Calculated properties

According to HSE06, InSn2Au (I4/mmm) (with the lattice vectors of AuAg2In) (remark: doubtful) has an avg. Fermi velocity vF of 15.76 10⁵ m/s. According to r2SCAN+D3(BJ)-ATM, SnZrBa2O6 (Fm-3m) has a formation energy per atom of -3.1 eV per atom.